FeMnO₈P₂ (space group Pmc2₁) | HSE | calculated bandgap energy: 2.88 eV
Ba₃S₂Se (space group P3̄m1) | HSE | calculated bandgap energy: 2.94 eV
N₂NiO₆ (space group R3̄) | HSE | calculated bandgap energy: 4.94 eV
BaCl₆PuTl (space group P3̄1c) | HSE | calculated bandgap energy: 3.59 eV
C₁₈H₁₈N₂O₈ (space group P1̄) | r2SCAN+rVV10 | calculated bandgap energy: 2.95 eV
Ni₅Pt₇ (space group Cmmm) | HSE | calculated bandgap energy: 0.00 eV
AlBe₃H₉ (space group Cc) | HSE | calculated bandgap energy: 5.31 eV
Br₆CsRe (space group C2/c) | HSE | calculated bandgap energy: 0.36 eV
FrNa2NbS4 (space group I-42m) | HSE | calculated bandgap energy: 3.09 eV
AsSe2 (space group P21) | HSE | calculated bandgap energy: 1.38 eV
CaPd2P2 (space group P4/mmm) | HSE | calculated bandgap energy: 0.00 eV [measured: CaPd2P2 (ThCr2Si2 type, I4/mmm): band gap 0 eV (a metal, no gap)]
CCoLi₃O₇P (space group P2₁/m) | r2SCAN+U | calculated bandgap energy: 3.77 eV
Ca₂IrO₆Y (space group P2₁/c) | HSE | calculated bandgap energy: 1.00 eV
NaRbSe₃ (space group Cmc2₁) | HSE | calculated bandgap energy: 1.77 eV
Ca6AsN2I3 (space group C2/m) | HSE | calculated bandgap energy: 2.84 eV
C10H8HgI2N2S2 (space group C2/c) | r2SCAN+rVV10 | calculated bandgap energy: 3.23 eV